Computed values

CSi3 (R3m), (11-20) surface, 6.6 Å film by DFT (PBEsol) -> surface energy 1.13 J/m2
face-centered cubic elemental silver, (001) face, d_slab = 10.4 Å by DFT (PBE) -> surface energy 0.79 J/m2; vs expt.: Ag (Fm-3m): mean surface energy = 1.14 J/m² (crystal-vapour)
rhombohedral AuSbTe2 (R3m), (11-20) face, d_slab = 6.2 Å by DFT (PBE) -> surface energy 0.26 J/m2
cubic Zr (zirconium) (Fm-3m), (111) face, d_slab = 10.3 Å by MEAM (force field) -> surface energy 2.06 J/m2; vs expt.: Zr (α (hcp), P63/mmc): mean surface energy = 1.9 J/m²
orthorhombic TiSiO4 (titanium orthosilicate) (Cmmm), (100) face, d_slab = 12.6 Å by BLYP (remark: doubtful: it includes the strain energy of another functional's geometry) -> surface energy 0.45 J/m2
VTaC2 (P4/mmm), (110) surface, 8.6 Å film by DFT (PBEsol) -> surface energy 1.60 J/m2
AgCuZn3 (P3m1), (11-20) surface, 8.5 Å film by PET-OMAD-S (machine-learned potential) -> surface energy 1.05 J/m2
β-elemental tin (I4_1/amd), (110) face, d_slab = 12.4 Å by MACE-MPA-0 (machine-learned potential) -> surface energy 0.47 J/m2; vs expt.: Sn (I41/amd): mean surface energy = 0.68 J/m² (at the melting point)
orthorhombic TiPdSi2 (Pmn2_1), (100) face, d_slab = 9.8 Å by DFT-LDA (remark: doubtful: it includes the strain energy of another functional's geometry) -> surface energy 1.42 J/m2
monoclinic FeCoNi (P2/m), (001) face, d_slab = 6.1 Å by EAM (force field) -> surface energy 1.58 J/m2
rhombohedral ScZnAlO4 (R3m), (11-20) face, d_slab = 4.8 Å by DFT (PBEsol) -> surface energy 1.39 J/m2
orthorhombic CdSb (cadmium monoantimonide) (Pbca), (010) face, d_slab = 8.3 Å by DFT-LDA (remark: doubtful: it includes the strain energy of another functional's geometry) -> surface energy 0.50 J/m2
B1 sodium fluoride, (001) face, d_slab = 11.7 Å by DFT (PBEsol) -> surface energy 0.32 J/m2
TaNbTe8 (P422), (100) surface, 13.3 Å film by DFT (PBE) -> surface energy 0.11 J/m2
fergusonite LaNbO4 (C2/c), (010) surface, 17.1 Å film by DFT (PBE) (remark: doubtful: it includes the strain energy of another functional's geometry) -> surface energy 0.91 J/m2
monoclinic Mg2Zn4S3Te3 (Cm), (010) face, d_slab = 12.4 Å by PET-OMat-S+D3(BJ) (machine-learned potential) -> surface energy 0.31 J/m2
rhombohedral BiSb (bismuth antimonide) (R3m), (11-20) face, d_slab = 11.1 Å by DFT (PBEsol) -> surface energy 0.47 J/m2
tetragonal yttrium oxide chloride, (100) face, d_slab = 7.8 Å by MACE-MPA-0 (machine-learned potential) -> surface energy 0.67 J/m2
cubic NbCoPb (F-43m), (110) face, d_slab = 4.2 Å by DFT (PBEsol) -> surface energy 1.77 J/m2
B1 magnesium sulphide, (110) face, d_slab = 7.3 Å by PET-OMAD-S (machine-learned potential) -> surface energy 0.93 J/m2
monoclinic GaAl3PAs3 (Cm), (010) face, d_slab = 4.0 Å by PBEsol+D3(BJ) (remark: doubtful: it includes the strain energy of another functional's geometry) -> surface energy 0.92 J/m2
trigonal Al3PAs2 (P3m1), (11-20) face, d_slab = 8.0 Å by PBE+D3(BJ) (remark: doubtful: it includes the strain energy of another functional's geometry) -> surface energy 0.98 J/m2
titania(B), (110) face, d_slab = 7.1 Å by DFT (PBEsol) -> surface energy 0.66 J/m2; vs expt.: TiO2 (rutile, P42/mnm): mean surface energy = 2.2 J/m² (calorimetry)
TiVSi4 (F222), (110) surface, 4.1 Å film by PET-MAD-S 1.6 (machine-learned potential) -> surface energy 1.99 J/m2
monoclinic GaAl3As4 (Cm), (010) face, d_slab = 9.9 Å by DFT (PBE) (remark: doubtful: it includes the strain energy of another functional's geometry) -> surface energy 0.60 J/m2
tetragonal Ti2SnN3Br (P4/mmm), (110) face, d_slab = 10.8 Å by DFT (PBE) (remark: doubtful: it includes the strain energy of another functional's geometry) -> surface energy -0.57 J/m2
GeO2 (P43212), (100) surface, 10.0 Å film by DFT (PBEsol) -> surface energy 0.46 J/m2
orthorhombic NbW2Mo (Imm2), (010) face, d_slab = 9.1 Å by PET-OMAD-S (machine-learned potential) -> surface energy 3.07 J/m2
C40 tantalum disilicide, (0001) face, d_slab = 6.6 Å by DFT (PBEsol) (remark: doubtful: it includes the strain energy of another functional's geometry) -> surface energy 2.61 J/m2
rhombohedral Cd5S3SeTe (R3m), (11-20) face, d_slab = 4.2 Å by DFT (PBE) (remark: doubtful: it includes the strain energy of another functional's geometry) -> surface energy 0.20 J/m2
cubic argentous oxide (Pn-3m), (111) face, d_slab = 5.4 Å by BLYP (remark: doubtful: it includes the strain energy of another functional's geometry) -> surface energy 0.34 J/m2
tetragonal tungsten silicide, (001) face, d_slab = 11.7 Å by DFT-LDA -> surface energy 2.85 J/m2